Calculated properties

Task: estimate the r2SCAN result for the (114) CoPd<sub>7</sub> surface (space group #139) (remark: on (114), O next to Co, H to Pd).
Answer: ΔE‡_diss(H<sub>2</sub>O*, r²SCAN) 0.82 eV, kinetic barrier to dissociative adsorption of H<sub>2</sub>O gas with the r2SCAN meta-GGA 0.26 eV and transition-state energy E<sub>TS</sub> for dissociative adsorption of H<sub>2</sub>O (r²SCAN) 0.261 eV